Computed values

Calculations on the reaction O-[C4H12NSi]* + Hf(MeCp)2Me2 → O-Hf(MeCp)2Me* + [C4H12NSi]Me (Hf(MeCp)2Me2 = dimethylbis(methylcyclopentadienyl)hafnium) at a full inhibitor layer of bis(dimethylamino)dimethylsilane (bound by SiMe2(NMe2)2 + H* → SiC4H12N* + C2H7N; 1.7 per nm²), less one molecule per cell, on amorphous HfO2 with 6.7×10¹⁴ OH/cm² (slab cell with a surface area of 1.19 nm²) with r2SCAN+rVV10 (remark: an unconfirmed saddle; one patch of a glass that a learned potential made; other bonds change too) yield a reacting Si···C separation at the transition state of 2.37 angstrom, a reacting Hf···O separation at the transition state of 2.46 angstrom, a reacting Si···O separation at the transition state of 1.71 angstrom and a reacting Hf···C separation at the transition state of 2.42 angstrom. Calculations on the reaction Co(tmeda)Cl2(g) + 16/3 SiH2I2(g) → CoSi2(s) + tmeda(g) + 8/3 SiI4(g) + 2/3 SiHCl3(g) + 5 H2(g) (tmeda: tetramethylethylenediamine) with optB88-vdW//rev-vdW-DF2 (remark: this method missed its lab check, putting depositions too far uphill) yield a reaction energy without zero-point or thermal corrections of -2.26 eV, a ΔG_rxn (200 °C, each gas at 1 bar) of -3.52 eV, a ΔG_rxn (300 °C, each gas at 1 bar) of -3.73 eV and a ΔG_rxn (400 °C, each gas at 1 bar) of -3.96 eV. With PBEsol ΔSCF on HSE06 geometries, we obtain for an O atom (bonded to 2 Si at 1.59 to 1.60 Å with an angle of 147°; 6.4 Å into the amorphous SiO2 from the interface) in a stack of amorphous La2O3 on amorphous SiO2 (remark: atoms' shifts narrowly missed their lab check; one small model of the interface; includes this model's interface dipole) an oxygen 1s binding energy minus its average over the interior of the amorphous La2O3 layer of 3.59 eV, an O 1s BE shift due to initial-state effects, relative to the average BE inside the a-La2O3 layer of 1.42 eV and an O 1s binding-energy shift due to final-state effects (reference: average line inside the amorphous La2O3 film) of 2.17 eV. Calculations on the aqueous conversion of [LaCl2(H2O)7]⁺ (capped square antiprismatic, singlet) to [LaCl2(H2O)6]⁺ (dodecahedral, singlet) (reaction balanced with liquid water) with r2SCAN-D4/SMD//B3LYP-D4 with no outer waters (remark: not checked against measurements) yield a standard Gibbs free energy change at 25 °C of 1.1 kJ/mol. With r2SCAN with semicore states, we obtain for a Ga atom (bonded to 5 O at 1.81 to 2.10 Å) in Ga-Zn-O in the amorphous phase (Ga:Zn at. ratio 5:1) (defect-free, melt-quenched sample 2) (remark: such values missed their lab check; a learned potential made the glass) a ⁷¹Ga QCC (C_Q) of -20.9 MHz. Calculations on the magnesium–scandium neutral-atom pair in isolation (lowest potential curve found, separated-atom asymptote set to zero) with scalar-relativistic MP2 (remark: not checked against measurements) yield a potential energy of interaction with the atoms 2 Å apart of 3.279 eV and a potential energy of interaction with the atoms 2.2 Å apart of 2.139 eV. Calculations on wurtzite-phase ZnO(0001), hydroxylated at 5.6 bridging OH per nm², with a subsequently adsorbed load of 5.5 HF per nm² (A = 1.08 nm² per surface cell) with r2SCAN+rVV10 (remark: a rebuilt layer, which a real surface needn't reach; the polar slab has an unscreened field) yield a broken backbonds per supercell of 12. With r2SCAN meta-GGA, we obtain for the carbon-phosphorus pair (C_i–P_Si) in 4H-silicon carbide (4H structure, charge state -1, at the silicon site coordinated by 4 carbon atoms at 1.89 to 1.90 Å) a C Bader charge (one atom, 4.4 Å from the defect center) of -2.74 e and a C Bader charge (one atom, 4.5 Å from the defect center) of -2.75 e. With rev-vdW-DF2//r2SCAN+rVV10, we obtain for trisilylamine adsorbed on bare α-Al2O3(0001) (not dissociated, surface concentration 0.73E14 cm-2) (remark: not checked against measurements; at best metastable, as a reacted form is lower in r2SCAN+rVV10) an energy of adsorption, negative when adsorption is favorable of -1.87 eV. With CCSD(T)//ωB97X-D3(BJ), we obtain for dissociative electron attachment to gas-phase Zr(O)H2 yielding H⁻ and Zr(O)H (remark: not checked against measurements; some of this molecule's thresholds have a large triples correction) a 0 K thermochemical threshold energy of 2.27 eV. With LC-ωPBE-D3(BJ)/SMD//B3LYP-D4, we obtain for aqueous-phase scission of the germanium–silicon bond in Ge(GeH3)2(OH)-SiH3 (a molecular model for SiGe) by HF (explicit solvation by 3 extra waters, 1 molar etchant, direct channel, not via an adduct) (remark: this method missed its lab check; the change with temperature is unreliable; ωB97M-V's barriers for Ge and SiGe are far above those from measured etch rates) a log10(k_Eyring/s⁻¹) per bond at 80 °C with 1 mol/L etchant of -12.8. With r2SCAN meta-GGA, we obtain for the hydrogen-boron pair (H_i–B_Si) in disilicon dinitride oxide [Cmc21, No. 36] (in the q = 0 charge state) a Si Bader charge (one atom, 2.9 Å from the defect center) of 3.12 e, a Si Bader charge (one atom, 3.1 Å from the defect center) of 3.13 e, a mean QTAIM charge q(N) of 2 atoms 3.1 Å from the centre of the defect of -2.31 e, a Si Bader charge (one atom, 3.2 Å from the defect center) of 3.12 e, a Si Bader charge (one atom, 3.4 Å from the defect center) of 3.12 e and a N Bader charge (one atom, 3.5 Å from the defect center) of -2.31 e. With PBE0-D3(BJ)//ωB97X-D3(BJ), we obtain for the dissociation of NiH2 into NiH and H in the gas phase (remark: not checked against measurements; a ground state's spin is unsure) a ΔE_diss(0 K) of 1.96 eV. With DFT (PBEsol), we obtain for tungsten disilicide [I4/mmm, No. 139] (C11b, uniaxial strain ⊥ (100), transverse lattice vectors fixed) (remark: not checked against measurements; in r2SCAN an instability sets in before the peak) an ideal strength under uniaxial strain (first maximum of the true stress) of 43.8 GPa and an engineering strain at the peak of the tensile stress–strain curve of 21 %. Calculations on a Zn atom (neighbours O at 1.93, 1.94 and 2.12 Å; nearest metal In at 2.98 Å; 1.89 Å from the defect) at an O vacancy (charge +1; the missing O was bonded to 2 In, 1 Ga and 1 Zn; nearest metals Ga at 1.8 Å, Zn at 1.9 Å, In at 2.7 Å, In at 2.8 Å and Zn at 3.3 Å) in amorphous oxide with a metal composition of In:Ga:Zn = 2:1:2 with r2SCAN meta-GGA (remark: a learned potential made the glass; this form is never the stable one in HSE06) yield a site-projected s spin magnetisation (PAW sphere) of 0.049 electrons, an atomic p spin population (PAW sphere) of 0.045 electrons and a n_d↑ − n_d↓ in the atom's PAW sphere of 0.003 electrons. With r2SCAN with HSE06 band edges, we obtain for the palladium interstitial (Pd_i) in tetragonal zirconia (dopant-favourable growth limit, μ_Pd − μ_Pd(elemental) = 0 eV) (remark: a lower state may be missing; not checked against measurements) a formation energy in the +3 charge state with the Fermi level at the valence band maximum of -2.85 eV, a formation energy in the +2 charge state with the Fermi level at the valence band maximum of -0.83 eV, a formation energy in the +1 charge state with the Fermi level at the valence band maximum of 2.15 eV, a formation energy in the 0 charge state with the Fermi level at the valence band maximum of 5.37 eV and a ΔH_f (E_F = E_VBM + E_g/2) of 4.88 eV. Calculations on the aqueous cleavage of the Hf-O bond of Hf(OH)3-OAl(OH)2(H2O) (a cluster model of doped or mixed HfO2) by water (hydrolysis in pure water, 3 additional explicit water molecules) with ωB97M-V/SMD//B3LYP-D4 (remark: this method missed its lab check; the metal has fewer neighbors than in many solids, so may react far more easily than its film; the metal may hold too few waters; ωB97M-V's barriers on metals are below measured ones; forms with a further bridge, which can be much lower, were left out) yield a Gibbs free energy barrier at 25 °C (largest rise from the reactants or any preceding minimum) of 64.4 kJ/mol and a lg(k/s⁻¹) per bond from Eyring theory in pure H2O at 25 °C of 1.5. Calculations on a Zn atom (neighbours O at 1.94, 1.97 and 1.99 Å; H at 1.70 Å; nearest metal In at 2.97 Å; 1.7 Å from the defect) at an O vacancy holding one H (charge +1; as H on metal; the missing O was bonded to 1 In, 1 Ga and 2 Zn; nearest metals Zn at 1.8 Å, Zn at 2.1 Å, In at 2.5 Å, Ga at 2.9 Å and Zn at 3.4 Å) in amorphous oxide with a metal composition of In:Ga:Zn = 4:2:3 with r2SCAN meta-GGA (remark: such values missed their lab check; a learned potential made the glass) yield a ⁶⁷Zn NQCC (C_Q) of 16.7 MHz and an electric-field-gradient (EFG) asymmetry η of 0.15. With detailed balance with unit sticking on r2SCAN+rVV10//rev-vdW-DF2, we obtain for MoCl4 adsorbed on Mo(111) (remark: the same calculation in rev-vdW-DF2 missed its lab check on binding energies; some starts fell apart, so it may be short-lived) a log10 of the rate constant for desorption in s⁻¹ at 200 °C of -43.1, a log10 of the rate constant for desorption in s⁻¹ at 300 °C of -32.5 and a log10 of the rate constant for desorption in s⁻¹ at 400 °C of -25.1. Calculations on titanium on the hafnium site (Ti_Hf) in zircon-type hafnium silicate (most stable configuration of each charge state) with HSE06 hybrid DFT (remark: the supercell may bias an open shell's anisotropy; not checked against measurements) yield a thermodynamic transition level ε(0/-1) relative to the valence band maximum at a hydrostatic volumetric strain of -1.5% of 3.907 eV, a thermodynamic transition level ε(0/-1) relative to the valence band maximum at a hydrostatic volumetric strain of +1.5% of 3.633 eV, a CTL (0/-1) referenced to the valence band edge, -2% in-plane biaxial strain on (001) of 4.063 eV, a CTL (0/-1) referenced to the valence band edge, +2% in-plane biaxial strain on (001) of 3.501 eV, a thermodynamic transition level (0/-1) relative to the valence band maximum, uniaxial stress along [100] giving -1% strain, energetically preferred orientation of 3.838 eV and a thermodynamic transition level (0/-1) relative to the valence band maximum, uniaxial stress along [100] giving +1% strain, energetically preferred orientation of 3.705 eV. Calculations on the gas-phase dissociative electron attachment e⁻ + ZrCl3(OPh) → ZrCl2(OPh)⁻ + Cl with PBE0-D3(BJ)//ωB97X-D3(BJ) (remark: not checked against measurements) yield a 0 K thermochemical threshold energy of 3.90 eV. With DFT (PBEsol), we obtain for B2 CuZn (r2SCAN-optimized geometry) a ρ₀λ product (constant mean free path approximation) of 7.08 ×10⁻¹⁶ Ω m². With LAK on r2SCAN geometries, we obtain for an H atom (neighbours In at 1.93 Å (which has 5 O), In at 2.00 Å (5 O); nearest O at 2.54 and 2.59 Å) at an O vacancy holding one H (charge 0; as H on metal; the missing O was bonded to 3 In and 1 Zn; nearest metals In at 2.0 Å, In at 2.1 Å, Zn at 2.4 Å, Zn at 3.2 Å and Zn at 3.2 Å) in amorphous In-Ga-Zn oxide (In:Ga:Zn = 2:1:3) (remark: a learned potential made the glass; it may ionize in a larger cell; this form is never the stable one in HSE06) a site-projected s spin magnetisation (PAW sphere) of 0.003 electrons. Calculations on the gas-phase reaction SiCl3(NHtBu) → SiCl3(NH2) + Me2C=CH2 with PBE0-D3(BJ) (remark: not checked against measurements) yield a ΔH‡_298K for a single step of 260.7 kJ/mol and a single-step entropy of activation, ΔS‡, at 298 K and 1 bar of 14 J/(mol K).